First-principles data

L21 GaIr2Mn, (110)-oriented surface, top layer GaIr2Mn, then GaIr2Mn by r2SCAN → specific surface energy 1.98 J/m2